| Compound | Space group | System | Theory | Remark | Result |
|---|---|---|---|---|---|
| hydroxylated monoclinic ZrO<sub>2</sub>(-111) surface with a bridging OH density of 4.5 nm⁻² | - | reaction O-H* + O-Zr(NMe2)3* → (O)2Zr(NMe2)2* + HNMe2 (later ligand exchange; following O-H* + Zr(NMe2)4 → O-Zr(NMe2)3* + HNMe2; the grafted Zr is bonded to two O of the surface), 1.33 nm² cell | transition-state theory on ωB97M-V//r²SCAN+rVV10 | r2SCAN+rVV10 missed its lab check on barriers; the products lie above the transition state | decadic logarithm of the kinetic constant for passing over the barrier, k in s⁻¹, at 100 °C -3.9; decadic logarithm of the kinetic constant for passing over the barrier, k in s⁻¹, at 200 °C -0.3; decadic logarithm of the kinetic constant for passing over the barrier, k in s⁻¹, at 300 °C 2.1; decadic logarithm of the kinetic constant for passing over the barrier, k in s⁻¹, at 400 °C 3.8 |
| bare Cu(111) surface | - | reaction HfCp(NMe2)3 → C11H22HfN3* + H* (by C-H scission; HfCp(NMe2)3 = (cyclopentadienyl)tris(dimethylamido)hafnium) at a full inhibitor layer of benzenethiol (bound by PhSH → C6H5S* + ½ H2; 5.4 per nm²), less one molecule per cell,, 1.48 nm² cell, gas at 10 Pa | transition-state theory on rev-vdW-DF2//r²SCAN+rVV10 | not checked against measurements; a higher saddle may lie on the way; a product has no bond to the surface, and might desorb; a surface atom is drawn up, over an unknown barrier; an unconfirmed saddle; with estimated vibrations | log10(k_−1/s⁻¹) for the reverse step at 250 °C -1.0 |
| monoclinic indium gallium zinc oxide InGaZnO<sub>4</sub> | P2/m | Re<sub>Ga</sub> center, with its cations ordered, net spin 0 μB at charge +4 and 1 μB at charge +3 | DFT-HSE06 | such values missed their lab check | reorganisation energy λ for q = +4, starting at the q = +3 equilibrium geometry 0.93 eV; Huang–Rhys factor S for relaxation in charge state +4 from the geometry of charge state +3 27; effective mode energy in charge state +4, one-dimensional +4/+3 configuration coordinate 29 meV; reorganisation energy λ for q = +3, starting at the q = +4 equilibrium geometry 1.01 eV; Huang–Rhys factor S for relaxation in charge state +3 from the geometry of charge state +4 28; effective mode energy in charge state +3, one-dimensional +4/+3 configuration coordinate 31 meV |
| the reaction Pt(CH3)3(Cp)* → Pt(CH3)2(Cp)* + CH3* on Si-terminated PtSi(011) (axes b < a < c) | - | - | optB88-vdW//rev-vdW-DF2 | the same calculation in rev-vdW-DF2 missed its lab check | activation energy (E<sub>a</sub>) relative to the adsorbed reactant state 0.36 eV; saddle-point energy with respect to the gaseous reactant -0.55 eV |
| H-terminated Si(100)-(2×1), one H per surface dimer atom | - | reaction PCl3 → PCl2* + Cl* (opening one of the surface's Si-Si bonds), 1.18 nm² cell | HSE06-D3(BJ)//r²SCAN+rVV10 | r2SCAN+rVV10 missed its lab check on barriers | energy barrier with respect to the adsorbed state 1.47 eV; E<sub>TS</sub> − E(separated reactants) 1.00 eV |
| cubic Y<sub>2</sub>O<sub>3</sub> | - | Si<sub>O</sub> center | DD-RSH-CAM | this charge state isn't settled | d<sub>min</sub>(Si–O), q = +6 1.60 angstrom; magnitude of the Si displacement from its lattice site for defect charge +6 2.36 angstrom; d<sub>min</sub>(Si–O), q = +5 1.61 angstrom; magnitude of the Si displacement from its lattice site for defect charge +5 2.41 angstrom; d<sub>min</sub>(Si–O), q = +4 1.65 angstrom; magnitude of the Si displacement from its lattice site for defect charge +4 2.35 angstrom |
| oxygen interstitial (O_i) in a-In-Ga-Zn-O with In:Ga:Zn = 5:1:6 | - | at a site where it rests at charge 0 as a peroxide ion, with O bonded to Zn at 2.05 Å, Zn at 2.16 Å, In at 2.22 Å, and O bonded to Zn at 1.94 Å, Zn at 2.24 Å, In at 2.32 Å, Zn at 2.46 Å | DFT-r2SCAN | a learned potential made the glass; not checked against measurements, and a related check on crystals missed; the RPA puts such levels lower in energy; one site in one model | (0/2-) level's depth below the conduction band minimum 0.53 eV |
| pristine Rh(111) | - | C atom (in C4H4S; bonded to H, C and S, and to Rh of the surface) of reacted thiophene (rearranged), coverage 1.01 per nm² | PBEsol ΔSCF on r²SCAN+rVV10 geometries | not checked against measurements; other products may be lower | core-level C 1s binding-energy shift (relative to C bonded to H, C and S in gaseous thiophene, after adding the adsorbate-free surface's work function) -1.30 eV |
| Sc in place of Ga paired with a vacancy of N at the 180° domain wall on (21-30) in wurtzite GaN | - | an IDB* with a kink every 2½ cells, whose step moves those kinks, charge +1, defect at (0.333, 0.667, 0) and (0.333, 0.667, -0.5) of the non-polar parent's cell, one defect per 87 Å² of wall | PBEsol on r²SCAN+rVV10 geometries | not checked against measurements; uncorrected for its images' field, which can attract the wall | defect binding energy at the domain wall, where positive values favor binding 0.410 eV; absolute difference in defect energy between the two domains 0.029 eV |
| [NbF<sub>7</sub>]²⁻(aq) | - | capped trigonal prismatic, singlet | B3LYP-D4/C-PCM with 12 explicit outer waters | - | ⟨d(Nb–F)⟩ 1.972 angstrom; number of solute–outer water hydrogen bonds with the solute as donor 0.00; number of hydrogen bonds donated to the solute by outer-shell water molecules 7 |
| initially clean bixbyite In<sub>2</sub>O<sub>3</sub>(111) with 2.3 adsorbed H atoms per nm² | - | reaction 1/2 H2(g) → H(surface), 1.78 nm² cell | RPBE//r²SCAN+rVV10 | not checked against measurements; electrons probably enter the slab's conduction band, so it's sensitive to the cell and method | average ΔE of reaction over the coverage range from zero to the present coverage -0.48 eV |
| gallium nitride GaN | - | N<sub>Ga</sub> center, net spin 1 μB at charge +3 and 0 μB at charge +2 | DFT-HSE06 | - | (3+/2+) level relative to the valence band maximum 0.29 eV; (3+/2+) level's depth below the conduction band minimum 2.92 eV |
| the transition state of the gas-phase abstraction Si(OCH3)4 + H → Si(OCH2)(OCH3)3 + H2 | - | doublet path | ωB97X-D3(BJ) | - | magnitude of the imaginary wavenumber 1414 cm-1; sum of Hirshfeld charges on the atoms of the first reactant 0.04 e; net spin population on the first reactant fragment 0.57 |
| antiparallel bilayer of CdI2-type ZnCl2 on H-MoTe2 with its upper layer shifted 7/12 of the cell's long diagonal from AbA AcB stacking | - | sites lettered from the bottom, anions in capitals, strained to a common lattice, AbA BaC is at 1/3 | r²SCAN+rVV10 | not checked against measurements | ΔE relative to AbA BaC stacking 12.20 meV per unit cell; vertical separation between the closest atomic planes of neighboring layers 3.509 angstrom; electrostatic potential of the top vacuum region relative to the bottom one 132.0 mV |
| interstitial O<sub>2</sub> molecule in 2:3:1 amorphous In-Ga-Zn oxide (ratio In:Ga:Zn) | - | at a site beside a void where it rests at charge 0 as a triplet O2 molecule, with O bonded to no metal, and O bonded to no metal, Fermi level at the conduction band minimum, against O2 gas | HSE06 (relaxed in HSE06) | a learned potential made the glass; not checked against measurements, and a related check on crystals missed; without dispersion; one site in one model; includes a lasting rearrangement of the glass | E<sub>f</sub> (q = -1) 0.47 eV |
| aqueous cleavage of the Si-O bond of Si(CH2SiH3)(OH)2-OSiH3 (a cluster model of a low-k film or a silane's monolayer) by HF | - | 3 further explicit waters, etchant at 1 mol/L, associative path | r²SCAN-D4/SMD//B3LYP-D4 | this method missed its lab check | G(reactant complex) − G(separated reactants) at 25 °C 11.2 kJ/mol; relative Gibbs free energy of TS1 (Si-F bond forming and 2 H transfers, 25 °C, separated reactants set to zero) 51.3 kJ/mol; G<sub>rel</sub> of the 1st intermediate (adduct, T = 25 °C, referenced to separated reactants) 52.2 kJ/mol; Gibbs free energy of the second intermediate (adduct) relative to the separated reactants at 25 °C 44.5 kJ/mol; relative Gibbs energy of the post-reaction complex (25 °C, separated reactants as zero) 9.6 kJ/mol |
| cubic indium phosphide InP | F-43m | in compression along [100], other stresses relaxed | DFT-r2SCAN | - | interatomic distance of the most elongated In-P neighbor pair at 10% strain in compression 2.544 angstrom; interatomic distance of the most elongated In-P neighbor pair at 12% strain in compression 2.544 angstrom; interatomic distance of the most elongated In-P neighbor pair at 14% strain in compression 2.544 angstrom; interatomic distance of the most elongated In-P neighbor pair at 16% strain in compression 2.546 angstrom; interatomic distance of the most elongated In-P neighbor pair at 18% strain in compression 2.547 angstrom; interatomic distance of the most elongated In-P neighbor pair at 20% strain in compression 2.550 angstrom |
| breaking of the Si–O bond in the SiO<sub>2</sub> model compound Si(OH)<sub>2</sub>F-OSi(OH)<sub>3</sub> by HF combined with H<sub>3</sub>PO<sub>4</sub> under aqueous conditions | - | 3 further explicit waters, etchant at 1 mol/L, its parts already together, associative path | LC-ωPBE-D3(BJ)/SMD//B3LYP-D4 | this method missed its lab check | G(reactant complex) − G(separated reactants) at 25 °C 22.2 kJ/mol; Gibbs free energy of the first transition state (Si-F bond formation and H transfer) relative to the separated reactants at 25 °C 46.1 kJ/mol; G<sub>rel</sub> of the 1st intermediate (adduct, T = 25 °C, referenced to separated reactants) 24.2 kJ/mol; ΔG of TS2 vs. separated reactants (H transfer, 25 °C) 47.9 kJ/mol; Gibbs free energy of the second intermediate (adduct) relative to the separated reactants at 25 °C 44.9 kJ/mol; relative Gibbs energy of the post-reaction complex (25 °C, separated reactants as zero) 16.7 kJ/mol |
| layered hexagonal AlN alloyed with B (4.17% of the cation sublattice), flat layers imposed | - | clamped to the wurtzite phase's (0001) plane at -2% biaxial strain, one quasi-random Al46B2N48 cell | DFT-r2SCAN | the same calculation in HSE06 missed its lab check | theoretical electronic band gap (counting any defect levels) 4.36 eV |
| α-GeTe | R3m | Li on Ge's site | r²SCAN+rVV10 | - | Bader charge on Li for defect charge state q = -1 0.89 e |
| RuAl | Pm-3m | free-standing 0.75 nm thick (100) film, 5 atomic layers, both faces Al-terminated, with 5.6 H atoms/nm² adsorbed in an ordered layer on the top face, 300 K, current along [010] | PBEsol on rescaled r²SCAN geometries | not checked against measurements | G<sub>ball</sub>/W (ΔE<sub>F</sub> = -0.2 eV) 7.42 G₀/nm; G<sub>ball</sub>/W (ΔE<sub>F</sub> = -0.1 eV) 5.74 G₀/nm; G<sub>ball</sub>/W (ΔE<sub>F</sub> = +0.1 eV) 4.40 G₀/nm; G<sub>ball</sub>/W (ΔE<sub>F</sub> = +0.2 eV) 4.26 G₀/nm |
| gas-phase dissociative electron attachment e⁻ + SiH3Me → SiH3⁻ + CH3 | - | - | r²SCAN-D4//ωB97X-D3(BJ) | not checked against measurements | thermodynamic energy threshold E<sub>thr</sub> at 0 K 2.18 eV |
| electron-impact cracking of C<sub>2</sub>F<sub>5</sub>Cl gas to CF<sub>2</sub>Cl⁺ + CF<sub>3</sub> + 2e⁻ | - | parent molecule: chloropentafluoroethane | CCSD(T)//ωB97X-D3(BJ) | - | thermodynamic energy threshold E<sub>thr</sub> at 0 K 12.52 eV |
| gas-phase oxidative addition Mo(CH2CHCH2)Cp(CO) + NH3 → MoH(CH2CHCH2)(NH2)Cp(CO) | - | - | transition-state theory with Eckart tunneling on ωB97M-V//ωB97X-D3(BJ) | this method missed its lab check on rates; may be far slower at low pressure | log10 of the high-pressure-limit rate constant (cm³ molecule⁻¹ s⁻¹) at 100 °C -19.9; log10 of the high-pressure-limit rate constant (cm³ molecule⁻¹ s⁻¹) at 200 °C -18.7; log10 of the high-pressure-limit rate constant (cm³ molecule⁻¹ s⁻¹) at 300 °C -17.8; log10 of the high-pressure-limit rate constant (cm³ molecule⁻¹ s⁻¹) at 400 °C -17.2 |